Calculated properties

Q: What does DFT (LDA) give for B$_4$NP$_2$As (Pmm2) (at 2 GPa)?
A: The volume is 13.2 Å³/atom.

Q: What does hybrid DFT (HSE06) give for Pd$_3$Pt$_2$Fe$_3$ (R-3m) (remark: not the ground state)?
A: The volume is 14.5 Å³/atom.